DFT-HSE06 run on Ru2TbB2 (space group I4/mmm), -1.5% uniaxial strain along [110] (remark: without LO-TO splitting) finished: maximum zone-center phonon frequency (no LO-TO splitting) = 596 cm-1
DFT-r2SCAN run on PtLaSi (space group I41md), -1.5% biaxial strain in the (001) plane (remark: without LO-TO splitting) finished: maximum zone-center phonon frequency (no LO-TO splitting) = 330 cm-1
SOGGA run on GaCo2Al (space group Fm-3m) (remark: without LO-TO splitting) finished: maximum zone-center phonon frequency (no LO-TO splitting) = 351 cm-1
DFT-r2SCAN run on TaZrLaO6 (space group P42nm) (remark: without LO-TO splitting) finished: maximum zone-center phonon frequency (no LO-TO splitting) = 811 cm-1
PET-OMat-S (machine-learned potential) run on BiZnTi (space group I4/mmm), +5.4% shear strain between [110] and [001] (remark: without LO-TO splitting) finished: maximum zone-center phonon frequency (no LO-TO splitting) = 237 cm-1
DFT-r2SCAN run on In2CdZr (space group P4/mmm) (remark: without LO-TO splitting) finished: maximum zone-center phonon frequency (no LO-TO splitting) = 185 cm-1
DFT-PBEsol run on Pb2Cd3STe4 (space group R3m), on the lattice of Cd3Hg2STe4 (remark: without LO-TO splitting) finished: maximum zone-center phonon frequency (no LO-TO splitting) = 207 cm-1
DFT-PBEsol run on SrMgMnPt2 (space group I-4m2) (remark: not the ground state; without LO-TO splitting) finished: maximum zone-center phonon frequency (no LO-TO splitting) = 284 cm-1